| crystal | case | method | quadrupole coupling eQVzz/h of ⁷⁵As [MHz] | net spin on the atom (in its Voronoi cell) [electrons] |
|---|---|---|---|---|
| GaAs | arsenic-tin pair (As_Ga–Sn_Ga), charge 0, spin 1/2, about Cs symmetry, nucleus: As with 3 As at 2.51 Å, part of the defect and with the most spin | r2SCAN on HSE06 geometries | -200 | 0.353 |